DFT results

1. Y6SbTe2Se3 [C2/m]: r2SCAN+rVV10 n(Y 4d) per atom summed over filled states 2.2, n(Sb 5s) per atom summed over filled states 1.5, occupied Sb 5s band center relative to the Fermi level -10.04 eV, n(Sb 5p) per atom summed over filled states 3.9, occupied Sb 5p band center relative to the Fermi level -3.00 eV, n(Te 5s) per atom summed over filled states 1.6
2. YSc3P4 [Cmmm]: r²SCAN bare plasma frequency ωpl 2.25 eV, Fermi velocity vF (rms) 6.33 ×10⁵ m/s, ρ0 × λ 63.9 ×10⁻¹⁶ Ω m², lowest free-carrier plasma energy 2.14 eV, Drude plasma energy (maximum over directions) 2.44 eV, ρλ along the most favorable axis 55.6 ×10⁻¹⁶ Ω m²
3. C4H11NO2 [P21/c]: r2SCAN+rVV10 single-crystal elastic constant C11 20.5 GPa, single-crystal elastic constant C12 9.4 GPa, single-crystal elastic constant C13 16.0 GPa, single-crystal elastic constant C22 20.5 GPa, single-crystal elastic constant C23 13.3 GPa, single-crystal elastic constant C33 31.1 GPa
4. CuAgAl2 [Cmcm]: r²SCAN single-crystal elastic constant C11 152 GPa, single-crystal elastic constant C12 74.3 GPa, single-crystal elastic constant C13 112 GPa, single-crystal elastic constant C22 116 GPa, single-crystal elastic constant C23 93.3 GPa, single-crystal elastic constant C33 157 GPa